Calculations on AgBSe₂ (P1̄) with r2SCAN+rVV10 yield a calculated single-layer band gap of 1.81 eV and a calculated minimum vertical band gap of the free-standing layer of 1.90 eV.
With HSE, we obtain for C₇H₇NO₆Zn (C2/c) a calculated single-layer band gap of 5.11 eV.
Calculations on the manganese rhodium oxide Mn₂RhO₆ (P3̄1m) with HSE yield a calculated single-layer band gap of 1.60 eV.
With HSE, we obtain for C₆H₆CaCl₂N₂O (Pc) a calculated single-layer band gap of 4.19 eV.
Calculations on ordered Mg₀.₅Zn₀.₅F₂ (C2/m) with HSE yield a calculated single-layer band gap of 7.95 eV.
With HSE, we obtain for MnPtTe4 (C2/m) a calculated single-layer band gap of 0.20 eV.
With r2SCAN+rVV10, we obtain for Cd(HSO4)2 (P21/c) a calculated single-layer band gap of 5.25 eV.
Calculations on SiH (P-3m1) with HSE yield a calculated single-layer band gap of 2.91 eV.
With HSE, we obtain for InSnBr4Cl (C2/m) a calculated single-layer band gap of 3.44 eV.
With HSE, we obtain for germanium diiodide (P3̄m1) a calculated single-layer band gap of 2.80 eV.
Calculations on Sc₄C₂F₃ (P3̄m1) with r2SCAN+rVV10 yield a calculated single-layer band gap of 0.00 eV.
With HSE, we obtain for C8H8Cu3I3N6S (P-1) a calculated single-layer band gap of 3.21 eV.
With HSE, we obtain for CuSb6O8(SO4)2 (P-1) a calculated single-layer band gap of 2.91 eV.
Calculations on SbP₂O₆F₂ (P3̄) with HSE yield a calculated single-layer band gap of 1.35 eV.
With HSE, we obtain for AgAs₂F₁₂ (P1̄) a calculated single-layer band gap of 3.02 eV.
Calculations on AgLaP₂Se₆ (P3̄1c) with HSE yield a calculated single-layer band gap of 2.33 eV.
Calculations on La₂NI₂Cl (C2/m) with HSE yield a calculated single-layer band gap of 2.84 eV.
With r2SCAN+rVV10, we obtain for the cobalt palladium selenide CoPd₂Se₆ (C2/m) a calculated single-layer band gap of 0.00 eV.
Calculations on the copper tungsten telluride Cu₂WTe₄ (I4̄2m) with HSE yield a calculated single-layer band gap of 1.19 eV.
Calculations on ZrTeSe₄ (C2/m) with HSE yield a calculated single-layer band gap of 1.42 eV.
Calculations on Sb₂Br₉ (P3̄m1) with r2SCAN+rVV10 yield a calculated single-layer band gap of 0.00 eV.
Calculations on vanadium diselenide (P3̄m1) with r2SCAN+rVV10 yield a calculated single-layer band gap of 0.00 eV.
Calculations on nickel thiocyanate (C2/m) with HSE yield a calculated single-layer band gap of 2.93 eV.
Calculations on C₁₀H₆CdN₁₂ (I4₁/amd) with HSE yield a calculated single-layer band gap of 4.97 eV.
Calculations on CrSI (Pmmn) with HSE yield a calculated single-layer band gap of 1.47 eV.
Calculations on Ca(N₃)₂·2H₂O (P2₁/c) with HSE yield a calculated single-layer band gap of 4.98 eV.
Calculations on HfW2O8 (P-3m1) with r2SCAN+rVV10 yield a calculated single-layer band gap of 4.37 eV, a calculated minimum vertical band gap of the free-standing layer of 4.46 eV and a calculated single-layer band gap including spin-orbit interaction of 4.22 eV.
Calculations on tantalum triselenide (P2₁/m) with r2SCAN+rVV10 yield a calculated single-layer band gap of 0.00 eV.
Calculations on ThTeSeI₂ (C2/m) with HSE yield a calculated single-layer band gap of 2.39 eV.
With HSE, we obtain for AlBi₂Se₂BrCl₄ (P1̄) a calculated single-layer band gap of 1.88 eV.
With HSE, we obtain for YPSe2S2 (P-1) a calculated single-layer band gap of 2.71 eV.
With HSE, we obtain for ordered HfSe₁.₅S₀.₅ (P3̄m1) a calculated single-layer band gap of 1.38 eV.